DFT results

| Compound | Space group | Functional | Electronic DOS in a window of about ±0.4 eV centered on the Fermi energy [states/eV per atom] |
|---|---|---|---|
| Ta2Se | P4/nmm, no. 129 | rev-vdW-DF2 | 0.596 |